Calculated properties

tetragonal Gd1 Rh1 Si3 in I4mm was studied in r²SCAN, where its Drude plasma energy ħΩ_p equals 3.94 eV, its Fermi-surface rms average of vF equals 5.82 ×10⁵ m/s, its ρ0 × λ equals 20.0 ×10⁻¹⁶ Ω m², its min. plasma freq. equals 3.22 eV, its maximum plasma frequency equals 4.25 eV and its best-axis ρλ equals 17.7 ×10⁻¹⁶ Ω m².

Within r²SCAN, orthorhombic Ir2 La3 Si2 in Cmcm is found to have a Drude plasma energy ħΩ_p of 2.25 eV, a Fermi-surface rms average of vF of 2.60 ×10⁵ m/s, a ρ0 × λ of 27.7 ×10⁻¹⁶ Ω m², a min. plasma freq. of 1.72 eV, a maximum plasma frequency of 2.48 eV and a best-axis ρλ of 22.5 ×10⁻¹⁶ Ω m².

Within r²SCAN, hexagonal Fe1 Mn3 Ti2 in P63/mmc is found to have a Drude plasma energy ħΩ_p of 1.92 eV, a Fermi-surface rms average of vF of 1.66 ×10⁵ m/s, a ρ0 × λ of 24.8 ×10⁻¹⁶ Ω m², a min. plasma freq. of 1.71 eV, a maximum plasma frequency of 2.29 eV and a best-axis ρλ of 18.2 ×10⁻¹⁶ Ω m².

W2MnB2 in Immm was studied in r²SCAN, where its Drude plasma energy ħΩ_p equals 4.97 eV, its Fermi-surface rms average of vF equals 4.61 ×10⁵ m/s, its ρ0 × λ equals 9.87 ×10⁻¹⁶ Ω m², its min. plasma freq. equals 4.74 eV, its maximum plasma frequency equals 5.19 eV and its best-axis ρλ equals 9.21 ×10⁻¹⁶ Ω m².

Within r²SCAN, orthorhombic Ca1 Ga1 In1 Pt1 in Cmc21 is found to have a Drude plasma energy ħΩ_p of 5.02 eV, a Fermi-surface rms average of vF of 7.03 ×10⁵ m/s, a ρ0 × λ of 14.5 ×10⁻¹⁶ Ω m², a min. plasma freq. of 4.10 eV, a maximum plasma frequency of 5.58 eV and a best-axis ρλ of 12.4 ×10⁻¹⁶ Ω m².

LiSrMgAu2 in I-4m2 was studied in r²SCAN, where its Drude plasma energy ħΩ_p equals 4.97 eV, its Fermi-surface rms average of vF equals 7.16 ×10⁵ m/s, its ρ0 × λ equals 15.8 ×10⁻¹⁶ Ω m², its min. plasma freq. equals 4.48 eV, its maximum plasma frequency equals 5.81 eV and its best-axis ρλ equals 12.8 ×10⁻¹⁶ Ω m².

Within r²SCAN, orthorhombic Co2 Hf3 Zr1 in Pmc21 is found to have a Drude plasma energy ħΩ_p of 2.95 eV, a Fermi-surface rms average of vF of 2.78 ×10⁵ m/s, a ρ0 × λ of 17.7 ×10⁻¹⁶ Ω m², a min. plasma freq. of 2.23 eV, a maximum plasma frequency of 3.40 eV and a best-axis ρλ of 14.3 ×10⁻¹⁶ Ω m².

Within r2SCAN+rVV10, monoclinic Au2 Sb2 Sr1 in P21/m is found to have a Drude plasma energy ħΩ_p of 3.90 eV, a Fermi-surface rms average of vF of 7.38 ×10⁵ m/s, a ρ0 × λ of 26.2 ×10⁻¹⁶ Ω m², a min. plasma freq. of 2.27 eV, a maximum plasma frequency of 4.59 eV and a best-axis ρλ of 20.2 ×10⁻¹⁶ Ω m².

monoclinic Ga2 Pt1 Zr2 in C2/m was studied in r²SCAN, where its Drude plasma energy ħΩ_p equals 3.12 eV, its Fermi-surface rms average of vF equals 2.93 ×10⁵ m/s, its ρ0 × λ equals 16.7 ×10⁻¹⁶ Ω m², its min. plasma freq. equals 2.44 eV, its maximum plasma frequency equals 3.48 eV and its best-axis ρλ equals 13.2 ×10⁻¹⁶ Ω m².

Within r²SCAN, Sr2Au3Zn4Al in P-4m2 is found to have a Drude plasma energy ħΩ_p of 5.05 eV, a Fermi-surface rms average of vF of 6.53 ×10⁵ m/s, a ρ0 × λ of 14.0 ×10⁻¹⁶ Ω m², a min. plasma freq. of 3.09 eV, a maximum plasma frequency of 5.78 eV and a best-axis ρλ of 10.7 ×10⁻¹⁶ Ω m².

ScZr6Rh2 in C2/m was studied in r²SCAN, where its Drude plasma energy ħΩ_p equals 3.19 eV, its Fermi-surface rms average of vF equals 2.96 ×10⁵ m/s, its ρ0 × λ equals 15.6 ×10⁻¹⁶ Ω m², its min. plasma freq. equals 2.45 eV, its maximum plasma frequency equals 4.15 eV and its best-axis ρλ equals 9.57 ×10⁻¹⁶ Ω m².

TiMoB2 in Pmc21 was studied in r²SCAN, where its Drude plasma energy ħΩ_p equals 2.82 eV, its Fermi-surface rms average of vF equals 4.45 ×10⁵ m/s, its ρ0 × λ equals 29.5 ×10⁻¹⁶ Ω m², its min. plasma freq. equals 2.49 eV, its maximum plasma frequency equals 3.13 eV and its best-axis ρλ equals 23.5 ×10⁻¹⁶ Ω m².

orthorhombic Ga3 Mg3 Zn2 in Cmcm was studied in r²SCAN, where its Drude plasma energy ħΩ_p equals 5.81 eV, its Fermi-surface rms average of vF equals 8.92 ×10⁵ m/s, its ρ0 × λ equals 13.9 ×10⁻¹⁶ Ω m², its min. plasma freq. equals 4.82 eV, its maximum plasma frequency equals 6.29 eV and its best-axis ρλ equals 11.6 ×10⁻¹⁶ Ω m².

Within r²SCAN, tetragonal Ga2 Ge1 Ni9 in P4/mmm is found to have a Drude plasma energy ħΩ_p of 2.72 eV, a Fermi-surface rms average of vF of 2.41 ×10⁵ m/s, a ρ0 × λ of 18.8 ×10⁻¹⁶ Ω m², a min. plasma freq. of 2.47 eV, a maximum plasma frequency of 2.84 eV and a best-axis ρλ of 17.4 ×10⁻¹⁶ Ω m².

orthorhombic In5 La2 Zn3 in Ibam was studied in r²SCAN, where its Drude plasma energy ħΩ_p equals 3.70 eV, its Fermi-surface rms average of vF equals 6.68 ×10⁵ m/s, its ρ0 × λ equals 26.0 ×10⁻¹⁶ Ω m², its min. plasma freq. equals 2.81 eV, its maximum plasma frequency equals 4.09 eV and its best-axis ρλ equals 22.8 ×10⁻¹⁶ Ω m².

Y2NbCo2 in Immm was studied in r²SCAN, where its Drude plasma energy ħΩ_p equals 2.73 eV, its Fermi-surface rms average of vF equals 2.74 ×10⁵ m/s, its ρ0 × λ equals 19.9 ×10⁻¹⁶ Ω m², its min. plasma freq. equals 1.87 eV, its maximum plasma frequency equals 3.62 eV and its best-axis ρλ equals 12.0 ×10⁻¹⁶ Ω m².